ZrGe3Si2N8 (No. 166), neutral vacant Si site, 28-atom supercell, elemental reference states by PET-OMat-S (machine-learned potential) -> formation enthalpy 9.24 eV
ordered GeS0.25Se1.75 (No. 5), neutral vacant Ge site (next to 4 Se), 36-atom supercell by GGA-PBE -> calculated largest gap near EF 1.401 eV, calculated energy gap between occupied and unoccupied states 1.401 eV
ordered Al0.75In0.25P0.5As0.5 (No. 6) by PW91 (remark: doubtful: it includes the strain energy of another functional's geometry) -> formation energy referenced to the R3m phases of In2PAs and Al2PAs 24.75 meV atom⁻¹
FeNiB (Ima2) by MACE-MPA-0 (machine-learned potential) -> bulk modulus B 235 GPa
HAlO2 (No. 205), (001) surface plane, 7.1 Å slab by HSE06@PBE -> calculated smallest direct gap 5.778 eV
monoclinic Cr3Se4 (C2/m), (001) surface, 17.2 Å film by GGA-PBE -> workfunction 4.86 eV
Sn2GeZnO4 (No. 6) by r2SCAN+rVV10 -> average interlayer spacing 4.647 Å
ordered Ta0.5Nb0.5Co3 (No. 225), neutral vacant Ta site, 32-atom supercell by GGA-PBEsol -> electronic DOS in a window of about ±0.4 eV centered on the Fermi energy 1.168 states/eV per atom, electron spin polarization in an energy window around EF -40.19 %, total spin moment per cell 17.22 Bohr magnetons, highest spin magnetic moment among all atomic sites 1.031 Bohr magnetons